* MnRb$_{2}$S$_{4}$Sn [I$\bar{4}$2m, no. 121]: HSE lattice parameter along the a axis 8.122 Å, c-axis length 6.693 Å, theoretical density 3.557 g/cm^3, mean nearest-neighbour distance 2.655 Å
* Hf$_{4}$PtZn [Cmmm, no. 65]: r²SCAN volume per atom 19.4 Å³/atom
* AuBaInPt [R3m, no. 160]: GGA-PBEsol B$_{0}$ 60 GPa
* As$_{2}$In$_{5}$NP$_{2}$ [R3m, no. 160], -0.8% biaxial strain parallel to (0001): r2SCAN50 theoretical E$_{g}$^dir 1.391 eV, strain energy E$_{s}$ 1.552 meV/atom, half-trace of the in-plane stress tensor (compression negative) -1.341 GPa